Simulation summary

bare Mo(110) slab, full inhibitor layer of butyltrihydroxysilane (bound by Si(nBu)(OH)3 → SiC4H11O3* + ½ H2), in-plane cell area 1.54 nm², areal density of 5.2 molecules/nm²; RPBE//r²SCAN+rVV10 (remark: r2SCAN+rVV10 missed its lab check on layers' densities and losses; its electronic state is in doubt; other bonds change too); reaction energy of putting back the most weakly held molecule: 1.98 eV
transfer of N(CH₃)₂ from adsorbed Al(N(CH₃)₂)F to the Al-terminated γ-TiAl(110) surface to leave adsorbed AlF; rev-vdW-DF2 (remark: this method missed its lab check); activation barrier from the adsorbed reactant: 0.89 eV